DFT (PBE) predicts that Sr$_2$HfSnO$_6$ (space group I4/m, tetragonal) has a computed maximum bandgap in the neighbourhood of the Fermi energy of 4.235 eV and a computed energy of the lowest unoccupied state relative to the highest occupied state of 4.235 eV.
MEAM (force field) gives Cr$_3$Fe$_4$ (space group C2/m, monoclinic) (remark: without LO-TO splitting) a highest Γ-point phonon frequency of 293 cm⁻¹.